DFT results

With ωB97X-D3(BJ), we obtain for the MoHF5···Al(CH3)2F product complex formed by gas-phase ligand exchange between MoF6 and AlH(CH3)2 (multiplicity: singlet) a Mo-F internuclear distance for the bond broken in going from reactants to products of 4.41 Å, a Mo-F Mayer bond order (bond broken by the reaction) of 0.00, an Al-H internuclear distance for the bond broken in going from reactants to products of 3.88 Å, an Al-H Mayer bond order (bond broken by the reaction) of 0.00, a d(Mo–H) for the bond formed by the reaction of 1.63 Å and a Mayer bond order for the molybdenum–hydrogen bond established in the course of the reaction of 0.87.
With ωB97X-D3(BJ), we obtain for the product complex of the gas-phase protolysis MoOF4 + HCl → MoOClF3 + HF (singlet) a Mo-F internuclear distance for the bond broken in going from reactants to products of 2.54 Å, a Mo-F Mayer bond order (bond broken by the reaction) of 0.19, a H-Cl internuclear distance for the bond broken in going from reactants to products of 2.60 Å, a H-Cl Mayer bond order (bond broken by the reaction) of 0.03, a d(Mo–Cl) for the bond formed by the reaction of 2.30 Å and a Mayer bond order for the molybdenum–chlorine bond established in the course of the reaction of 1.01.
Calculations on the precursor complex for gas-phase conversion of MoOF4 and Si(OH)(OSiH3)3 into MoO(OH)F3 and SiF(OSiH3)3 (singlet; second reactant: a molecular model of a lone silanol; surface modeled: silica) with ωB97X-D3(BJ) yield a Mo-F internuclear distance for the bond broken in going from reactants to products of 1.86 Å, a Mo-F Mayer bond order (bond broken by the reaction) of 0.85, a Si-O internuclear distance for the bond broken in going from reactants to products of 1.67 Å, a Si-O Mayer bond order (bond broken by the reaction) of 1.03, a d(Mo–O) for the bond formed by the reaction of 2.36 Å and a Mayer bond order for the molybdenum–oxygen bond established in the course of the reaction of 0.24.
With ωB97X-D3(BJ), we obtain for the encounter complex in the gas-phase protolytic reaction of MoO2F2 with N2H4 yielding MoO2(NH2NH)F and HF (multiplicity: singlet) a Mo-F internuclear distance for the bond broken in going from reactants to products of 1.89 Å, a Mo-F Mayer bond order (bond broken by the reaction) of 0.74, a H-N internuclear distance for the bond broken in going from reactants to products of 1.02 Å, a H-N Mayer bond order (bond broken by the reaction) of 0.95, a d(Mo–N) for the bond formed by the reaction of 2.25 Å and a Mayer bond order for the molybdenum–nitrogen bond established in the course of the reaction of 0.53.
With ωB97X-D3(BJ), we obtain for gaseous MoF6 (name: molybdenum hexafluoride) a distance from the molybdenum centre to a ligand fluorine atom of 1.817 Å, a smallest fluorine–molybdenum–fluorine angle of 90 deg and a largest angle subtended at Mo by two F atoms of 180 deg.
Calculations on gaseous MoFCl5⁻ (doublet, anion of: pentachlorofluoromolybdenum) with ωB97X-D3(BJ) yield a d(Mo–F) of 1.835 Å, a distance from the Mo centre to the nearest ligand Cl atom of 2.291 Å, a longest Mo(center)–Cl(ligand) distance of 2.331 Å, a smallest chlorine–molybdenum–chlorine angle of 90 deg, a largest angle subtended at Mo by two Cl atoms of 179 deg and a minimum Cl-Mo-F angle of 89 deg.
Calculations on the gas-phase reaction MoOF4 + Si(NH2)(OSiH3)3 → MoO(NH2)F3 + SiF(OSiH3)3 (second reactant: a molecular model of an amino group on oxide; surface modeled: silicon oxynitride) with ωB97X-D3(BJ) yield a length of the reacting Mo–F bond in the first reactant of 1.84 Å, a Mayer bond order of the reacting Mo-F bond in the first reactant of 0.90, a net charge on the Mo atom in reactant 1 by Hirshfeld partitioning of 1.13 e, a d(Si–N) of the reacting bond in the second reactant of 1.70 Å, a Mayer bond order (MBO) of the reactive Si–N bond in the second reactant of 1.31 and a net atomic charge of the reacting Si in reactant 2 by Hirshfeld partitioning of 0.58 e.
Calculations on the transition state of the gas-phase ligand exchange MoF6 + AlH3 → MoHF5 + AlH2F (singlet path, step 2 of 2) with ωB97X-D3(BJ) yield a Mo-F internuclear distance for the bond broken in going from reactants to products of 2.26 Å, a Mo-F Mayer bond order (bond broken by the reaction) of 0.29, an Al-H internuclear distance for the bond broken in going from reactants to products of 2.05 Å, an Al-H Mayer bond order (bond broken by the reaction) of 0.13, a d(Mo–H) for the bond formed by the reaction of 1.70 Å and a Mayer bond order for the molybdenum–hydrogen bond established in the course of the reaction of 0.80.